Calculated properties

Compound; System; Functional; Remark; Result
Mo(110), with half a layer of O in threefold hollows (2×1); "Zn atom (in C2H5Zn; bonded to C, and to 3 Mo of the surface) of reacted ZnEt2 (split into C2H5Zn (on Mo) and C2H5 (on Mo)), coverage 0.89 per nm²"; r2SCAN+rVV10; other products may be lower; "bond length Zn-C 1.95 Å; shortest bond length Zn-Mo (to the surface) 2.74 Å; longest bond length Zn-Mo (to the surface) 2.86 Å; height above the adsorbate-free surface's top heavy atom 1.1 Å"
gaseous dimethylzinc (ZnMe2); Zn atom (bonded to 2 C), single molecule in vacuum; r2SCAN+rVV10; -; bond length Zn-C 1.91 Å